Computed values

According to GGA-PBE, tetragonal RuCuHg2 (space group No. 123) has a calculated density of 13.86 g/cm³, an average distance from each atom to its closest neighbor of 2.805 Å, a cell parameter a of 3.047 Å, a lattice parameter c of 7.300 Å and a mean Ru-site bond distance (CN = 14) of 3.027 Å. According to GGA-PBE, ScN (space group P63/mmc) (started as NiAs type) has a calculated density of 4.110 g/cm³, an average distance from each atom to its closest neighbor of 2.286 Å, a cell parameter a of 3.155 Å, a lattice parameter c of 5.527 Å and a minimum distance from Sc to any other atom of 2.286 Å. As measured, ScN (cubic, Fm-3m) has a density of 4.21 g/cm³ (theoretical density).